At the r2SCAN+rVV10 level, monoclinic CuSbTe (No. 12) shows a magnetic moment per atom of 0.00 μB/atom.
At the r2SCAN level, cubic Lu$_{2}$CdO$_{4}$ (No. 227) shows a magnetic moment per atom of 0.00 μB/atom.
At the r2SCAN level, tetragonal Li$_{2}$Pd$_{4}$As (No. 123) shows a magnetic moment per atom of 0.00 μB/atom.
According to r2SCAN, K3Y2ScS6 (C2/m) has a magnetic moment per atom of 0.00 μB/atom.
At the r2SCAN level, wolframite-type ScNbO$_{4}$ (No. 13) shows a magnetic moment per atom of 0.00 μB/atom.
According to r2SCAN, AgSbTeO6 (Pna21) has a magnetic moment per atom of 0.00 μB/atom.
According to r2SCAN, rhombohedral TiNbRu$_{2}$ (No. 166) has a magnetic moment per atom of 0.00 μB/atom.
At the r2SCAN level, orthorhombic CoNiB (No. 69) shows a magnetic moment per atom of 0.00 μB/atom.
At the HSEsol level, Ge15Si3Se28S8 (P222) shows a magnetic moment per atom of 0.00 μB/atom.
At the r2SCAN level, hexagonal ZnSc$_{4}$N$_{3}$ (No. 194) shows a magnetic moment per atom of 0.04 μB/atom.
According to r2SCANh, orthorhombic ZnTiMoO$_{6}$ (No. 18) has a magnetic moment per atom of 0.00 μB/atom.
At the r2SCAN level, orthorhombic Tl$_{2}$Ca$_{2}$O$_{5}$ (No. 36) shows a magnetic moment per atom of 0.00 μB/atom.